We ran revPBE on lithium iron arsenide (LiFeAs) in P4/nmm, no. 129 and found that its near-Fermi-level density of states (DOS, window half-width ≈ 0.4 eV) is 0.576 states/eV per atom, its spin polarization around the Fermi energy is -30.10 % and its highest spin moment of any atom is 0.347 μ_B.
When a sheet of MoTe2 is calculated with GGA-PBE, the near-Fermi-level density of states (DOS, window half-width ≈ 0.4 eV) is 0.289 states/eV per atom.
When Nb3TaC4 in P-6m2, no. 187 is calculated with GGA-PBEsol, the near-Fermi-level density of states (DOS, window half-width ≈ 0.4 eV) is 0.394 states/eV per atom.
When Ru substituting for Ti (site 2 of 2) in CrTi2ZrN4 in P1 (1 in 8) is calculated with GGA-PBE, the near-Fermi-level density of states (DOS, window half-width ≈ 0.4 eV) is 0.317 states/eV per atom, the spin polarization around the Fermi energy is -30.48 %, the total spin magnetic moment of the cell is 4.215 μ_B and the highest spin moment of any atom is 2.010 μ_B.
We ran WC on TiNbO4 in P4/mmm, no. 123 (remark: doubtful) and found that its near-Fermi-level density of states (DOS, window half-width ≈ 0.4 eV) is 0.573 states/eV per atom and its spin polarization around the Fermi energy is 76.58 %.
We ran PW91 on Sn6CuAu5 in P-3m1, no. 164 (remark: doubtful) and found that its near-Fermi-level density of states (DOS, window half-width ≈ 0.4 eV) is 0.330 states/eV per atom.
We ran LDA on a neutral C interstitial in Al2Cu in P-3m1 (27-atom cell) and found that its near-Fermi-level density of states (DOS, window half-width ≈ 0.4 eV) is 0.294 states/eV per atom.
When a neutral Si-on-Mo antisite in MoSi3C4 in P3m1 (32-atom cell) is calculated with GGA-PBEsol (remark: doubtful: the average over energy may be far from the value at the Fermi level itself, and can even change the other way), the near-Fermi-level density of states (DOS, window half-width ≈ 0.4 eV) is 0.221 states/eV per atom.
We ran SCAN on Al5Ta3 in P4/mmm, no. 123 and found that its near-Fermi-level density of states (DOS, window half-width ≈ 0.4 eV) is 0.401 states/eV per atom.
When substitutional phosphorus on the silicon site (P_Si) (site 3 of 3) in CSi7 in R3, no. 146 (1 of 28 replaced) is calculated with WC, the near-Fermi-level density of states (DOS, window half-width ≈ 0.4 eV) is 0.209 states/eV per atom.
We ran GGA-PBEsol on a neutral vacant platinum site (Va_Pt) in Fe6PtMn in P4/mmm, no. 123 (32-atom supercell) (remark: doubtful) and found that its near-Fermi-level density of states (DOS, window half-width ≈ 0.4 eV) is 1.244 states/eV per atom, its spin polarization around the Fermi energy is -7.23 %, its total spin magnetic moment of the cell is 30.43 μ_B and its highest spin moment of any atom is 2.390 μ_B.
We ran r²SCAN on InMo in Pm-3m and found that its near-Fermi-level density of states (DOS, window half-width ≈ 0.4 eV) is 1.097 states/eV per atom.
When substitutional silver on the copper site (Ag_Cu) in Sn2Ni2CuAu3 in Amm2, no. 38 (1 of 4 replaced) is calculated with GGA-PBEsol, the near-Fermi-level density of states (DOS, window half-width ≈ 0.4 eV) is 0.516 states/eV per atom.
We ran r²SCAN on WTiN in P3m1, no. 156 and found that its near-Fermi-level density of states (DOS, window half-width ≈ 0.4 eV) is 0.412 states/eV per atom.
We ran r²SCAN on neutral boron in an interstitial position (B_i) in TiP-type zirconium monoarsenide (32-atom supercell) and found that its near-Fermi-level density of states (DOS, window half-width ≈ 0.4 eV) is 0.417 states/eV per atom.
When AuSn4 in C2/c is calculated with r²SCAN, the near-Fermi-level density of states (DOS, window half-width ≈ 0.4 eV) is 0.377 states/eV per atom.
When Nb13Ta2C6N9 in Cm, no. 8 (well-separated dopants) is calculated with r²SCAN, the near-Fermi-level density of states (DOS, window half-width ≈ 0.4 eV) is 0.430 states/eV per atom and the defect pairing energy (negative when pairing is favourable) is 0.013 eV.
We ran PBE+D3(BJ) on Mg5Al3 in Amm2 and found that its near-Fermi-level density of states (DOS, window half-width ≈ 0.4 eV) is 0.411 states/eV per atom.
We ran LDA on Sn5CdO6 in Pmm2, no. 25 and found that its near-Fermi-level density of states (DOS, window half-width ≈ 0.4 eV) is 0.130 states/eV per atom.
We ran r²SCAN on substitutional titanium on the scandium site (Ti_Sc) in L12 scandium trialuminide (dopant: Ti, 25%) and found that its near-Fermi-level density of states (DOS, window half-width ≈ 0.4 eV) is 0.299 states/eV per atom.
When a neutral vacant nickel site (Va_Ni) (next to 1 Au, 3 Cu, 6 Ni and 4 Sn) in Sn2CuAuNi4 in R-3m, no. 166 (32-atom supercell) is calculated with GGA-PBEsol, the near-Fermi-level density of states (DOS, window half-width ≈ 0.4 eV) is 0.521 states/eV per atom.
When Sn6CuAu2Ag3 in R-3, no. 148 is calculated with r²SCAN, the near-Fermi-level density of states (DOS, window half-width ≈ 0.4 eV) is 0.351 states/eV per atom.
When CsCl-type FeCo is calculated with GGA-PBEsol, the near-Fermi-level density of states (DOS, window half-width ≈ 0.4 eV) is 0.716 states/eV per atom, the spin polarization around the Fermi energy is -56.32 % and the highest spin moment of any atom is 2.775 μ_B. In experiments on it, the ordered moment is 2.8 μB (for Fe, ordered alloy, approximate, neutron diffraction and magnetization).
When a neutral vacant tellurium site (Va_Te) (next to 1 Sn and 2 Zr) in a sheet of SnZrTe4 (36-atom supercell) is calculated with GGA-PBEsol, the near-Fermi-level density of states (DOS, window half-width ≈ 0.4 eV) is 0.346 states/eV per atom.
We ran GGA-PBE on tin carbide (SnC) in P3m1, no. 156 and found that its near-Fermi-level density of states (DOS, window half-width ≈ 0.4 eV) is 0.108 states/eV per atom.
We ran LDA on cubic barium metaplumbate (remark: doubtful) and found that its near-Fermi-level density of states (DOS, window half-width ≈ 0.4 eV) is 0.096 states/eV per atom.
We ran r2SCAN+rVV10 on neutral antisite tellurium on the titanium sublattice (Te_Ti) in SnTi2ZrTe8 in P2/m, no. 10 (24-atom supercell) and found that its near-Fermi-level density of states (DOS, window half-width ≈ 0.4 eV) is 0.436 states/eV per atom.
We ran LDA on ZrTiCSe in R3m and found that its near-Fermi-level density of states (DOS, window half-width ≈ 0.4 eV) is 0.377 states/eV per atom.
When a neutral vacant cobalt site (Va_Co) in skutterudite cobalt triphosphide (32-atom supercell) is calculated with LAK, the near-Fermi-level density of states (DOS, window half-width ≈ 0.4 eV) is 0.186 states/eV per atom.
When substitutional tin on the indium site (Sn_In) in indium arsenide (InAs) in R-3m, no. 166 (+0.8% equibiaxial strain parallel to (111), Sn doping level 25%) is calculated with LDA, the near-Fermi-level density of states (DOS, window half-width ≈ 0.4 eV) is 0.475 states/eV per atom.
We ran RPBE on Pd2LaGe2 in Fmmm, no. 69 (ε_biaxial = +1.6%, strain plane (110) in the ordered-cell basis) and found that its near-Fermi-level density of states (DOS, window half-width ≈ 0.4 eV) is 0.608 states/eV per atom.
We ran GGA-PBE on substitutional platinum on the palladium site (Pt_Pd) in NiPdSi in P-62m, no. 189 (dopant: Pt, 16.7%) and found that its near-Fermi-level density of states (DOS, window half-width ≈ 0.4 eV) is 0.231 states/eV per atom.